Calculated properties

L21 Zr$_2$TiAl / MACE-MPA-0 (machine-learned potential) / volume 19 Å³/atom